Crystal; System; Functional; Remark; Quadrupole coupling C_Q of ¹⁷O [MHz]
amorphous InGaZnO₄ with a low mass density of 5.24 g cm⁻³; O atom (bonded to 2 Ga and 1 Zn at 1.83 to 2.08 Å), defect-free, quenched sample 7; HSE06 on r2SCAN geometries; "such values missed their lab check; a learned potential made the glass"; 4.89